Calculated properties

Pb3AsPO8 [R3m] by vdW-DF-cx => electron effective mass 0.59 m_e
Ca2AuN [Fm-3m], at 10 GPa by r2SCAN => electron effective mass 0.15 m_e
AlN [F-43m], on the lattice of GaN by LDA => electron effective mass 0.37 m_e
Mg3ZnS2Se2 [I4/mmm], +2.25% uniaxial strain along [100] by PBE (remark: doubtful: the gap is so narrow that the bands may be inverted) => electron effective mass 0.25 m_e